Relaxed structures from a DFT study of N on P's site next to a vacancy of P in GaP (F-43m)

They can include metastable forms, forms that only their symmetry keeps from distorting, and reference structures, such as a clean host or a free molecule. Many lattices were held, and may come from another functional. Learned potentials proposed many of the starting structures, and made any amorphous part.

A supercell with the defect (108 Ga, 1 N and 106 P atoms, charge +1), relaxed in r2SCAN:
215
Lattice="0 0 16.3558 0 16.3559 0 -16.3559 0 0" pbc="T T T"
Ga -10.895 0.007 0.005
Ga -5.449 0.007 0.007
Ga -0.018 0.014 0.008
Ga -13.627 2.726 0.003
Ga -8.148 2.764 0.007
Ga -2.764 2.797 0.042
Ga -16.316 5.465 0.023
Ga -10.906 5.457 0.007
Ga -13.655 8.179 0.039
Ga -10.917 10.912 0.002
Ga -5.479 10.912 0.009
Ga -0.005 10.854 0.029
Ga -13.644 13.629 0.004
Ga -8.179 13.632 0.002
Ga -2.73 13.625 0.006
Ga -5.391 5.753 0.235
P -6.795 9.492 1.342
P -14.994 1.367 1.366
P -9.521 1.382 1.366
P -4.081 1.376 1.375
P -12.264 4.084 1.366
P -6.777 4.161 1.369
P -1.348 4.166 1.421
P -15.028 6.812 1.436
P -9.538 6.815 1.362
P -12.272 9.537 1.371
P -15.011 12.245 1.373
P -9.527 12.249 1.364
P -4.088 12.251 1.361
P -12.266 14.988 1.367
P -6.808 14.992 1.367
P -1.368 14.99 1.367
P -1.376 9.434 1.451
Ga -5.37 7.908 2.421
Ga -8.16 0.014 2.727
Ga -2.724 -0.001 2.731
Ga -16.332 2.723 2.749
Ga -10.908 2.717 2.73
Ga -5.421 2.778 2.703
Ga -13.618 5.439 2.734
Ga -8.196 5.436 2.744
Ga -10.903 8.168 2.724
Ga -13.669 10.858 2.73
Ga -8.153 10.87 2.718
Ga -2.758 10.861 2.727
Ga -10.902 13.611 2.726
Ga -5.447 13.62 2.724
Ga -0.019 13.614 2.73
Ga -13.634 16.348 2.733
Ga -0.136 7.974 2.915
Ga -2.301 5.412 3.158
P -4.049 9.314 3.942
P -6.773 6.799 4.025
P -12.287 1.371 4.095
P -6.782 1.399 4.081
P -1.361 1.366 4.092
P -15.033 4.143 4.103
P -9.556 4.077 4.098
P -4.036 4.161 4.104
P -12.267 6.813 4.093
N -1.306 6.789 4.137
P -15.056 9.473 4.096
P -9.534 9.53 4.079
P -12.287 12.238 4.082
P -6.778 12.218 4.076
P -1.379 12.232 4.08
P -15.003 14.978 4.087
P -9.527 14.986 4.084
P -4.086 14.987 4.086
Ga -2.559 7.994 5.273
Ga -5.445 0.005 5.441
Ga -0.092 5.602 5.361
Ga -8.145 8.165 5.407
Ga -5.4 10.774 5.367
Ga -10.898 10.898 5.443
Ga -13.631 13.62 5.448
Ga -8.153 13.605 5.439
Ga -2.727 13.611 5.441
Ga -10.904 16.354 5.45
Ga -13.653 2.747 5.462
Ga -8.175 2.727 5.451
Ga -2.709 2.724 5.474
Ga -10.905 5.451 5.456
Ga -5.456 5.475 5.464
Ga -13.625 8.182 5.454
Ga -0.002 10.89 5.455
Ga -0.001 16.346 5.454
P -1.368 9.468 6.74
P -14.999 1.362 6.814
P -9.535 1.36 6.813
P -4.088 1.367 6.814
P -12.271 4.09 6.819
P -6.808 4.09 6.808
P -1.353 4.144 6.773
P -15.022 6.83 6.786
P -9.519 6.812 6.791
P -4.019 6.809 6.757
P -12.262 9.541 6.81
P -6.795 9.516 6.787
P -4.091 12.208 6.759
P -14.997 12.258 6.809
P -9.532 12.261 6.803
P -12.268 14.987 6.81
P -6.804 14.988 6.8
P -1.37 14.981 6.809
Ga -5.409 8.171 8.136
Ga -2.726 10.858 8.125
Ga -5.441 13.604 8.146
Ga -10.9 2.724 8.18
Ga -5.451 2.729 8.178
Ga -16.352 2.75 8.156
Ga -13.654 5.444 8.161
Ga -2.729 5.446 8.178
Ga -8.171 5.454 8.172
Ga -10.893 8.172 8.161
Ga -0.006 8.183 8.173
Ga -13.628 10.903 8.174
Ga -8.162 10.893 8.156
Ga -10.898 13.626 8.171
Ga -0.002 13.623 8.174
Ga -8.17 16.349 8.174
Ga -13.629 16.354 8.178
Ga -2.722 16.354 8.175
P -12.268 1.363 9.543
P -6.81 1.365 9.541
P -1.365 1.38 9.528
P -15.002 4.093 9.546
P -9.533 4.093 9.541
P -4.087 4.088 9.542
P -12.277 6.813 9.52
P -6.789 6.818 9.515
P -1.364 6.813 9.536
P -14.999 9.542 9.534
P -9.534 9.538 9.525
P -4.082 9.533 9.527
P -1.374 12.241 9.511
P -12.267 12.267 9.537
P -6.81 12.264 9.525
P -14.999 14.991 9.539
P -9.539 14.993 9.537
P -4.092 14.99 9.532
Ga -10.902 0 10.904
Ga -5.445 0.016 10.918
Ga -0.003 0.006 10.901
Ga -13.632 2.727 10.907
Ga -8.17 2.73 10.911
Ga -2.729 2.727 10.91
Ga -10.905 5.455 10.899
Ga -5.451 5.455 10.899
Ga -0.013 5.453 10.91
Ga -13.635 8.178 10.894
Ga -8.171 8.175 10.887
Ga -2.727 8.173 10.897
Ga -10.901 10.902 10.895
Ga -5.449 10.902 10.888
Ga -0.003 10.907 10.895
Ga -13.631 13.631 10.903
Ga -8.172 13.632 10.896
Ga -2.723 13.626 10.89
P -15.002 1.368 12.275
P -9.538 1.367 12.269
P -4.096 1.404 12.307
P -12.267 4.093 12.27
P -6.807 4.103 12.279
P -1.378 4.094 12.281
P -14.997 6.811 12.268
P -9.538 6.82 12.269
P -4.091 6.818 12.265
P -12.276 9.541 12.258
P -6.82 9.548 12.253
P -1.367 9.538 12.263
P -15.003 12.268 12.268
P -9.543 12.273 12.258
P -4.092 12.269 12.259
P -12.271 14.996 12.267
P -6.811 14.999 12.267
P -1.372 14.999 12.275
Ga -13.634 0.001 13.633
Ga -8.17 0.012 13.634
Ga -2.729 0.024 13.649
Ga -10.9 2.729 13.633
Ga -0.011 2.732 13.639
Ga -2.757 5.444 13.641
Ga -13.63 5.454 13.635
Ga -8.169 5.457 13.645
Ga -16.353 8.187 13.623
Ga -10.923 8.177 13.629
Ga -5.48 8.167 13.61
Ga -13.634 10.906 13.629
Ga -8.187 10.908 13.622
Ga -2.718 10.916 13.615
Ga -10.904 13.635 13.629
Ga -5.451 13.636 13.63
Ga -0.007 13.624 13.642
Ga -5.444 2.801 13.702
P -12.266 1.364 14.996
P -6.805 1.382 15.006
P -1.385 1.413 15.033
P -14.996 4.09 14.999
P -9.539 4.098 15
P -12.289 6.818 15.015
P -6.812 6.84 15.018
P -1.365 6.787 15.001
P -14.997 9.529 15.002
P -9.569 9.556 14.979
P -4.128 9.555 14.972
P -1.365 12.239 15.02
P -12.278 12.275 14.993
P -6.821 12.271 14.986
P -15.009 15.002 15.002
P -9.537 15 14.994
P -4.086 14.996 15
P -4.128 4.236 15.127
Ga -2.632 8.306 16.215
Ga -8.209 8.201 16.331
